Calculated properties

At the r2SCAN+rVV10 level, the etch step (*O)3Si(OH) + HF(g) → (*O)2SiF(OH) + *OH (HF breaking the Si-O back bond, with a neighbouring group of the surface as the proton's relay) on a-SiO$_{2}$ (1.4 free OH nm⁻²) (surface Si with pre-reaction bonds to O of 1.62, 1.63, 1.65 and 1.66 Å, of which the 1.63 Å one breaks, lateral cell area 1.45 nm²) (remark: one patch of a glass that a learned potential made; one site of one small amorphous model; the surface is metastable, as it has a lower form) shows a slab valence band maximum (VBM) including surface states, relative to vacuum, before reaction of -8.00 eV and a vacuum-aligned LUMO level of the starting slab of -2.21 eV.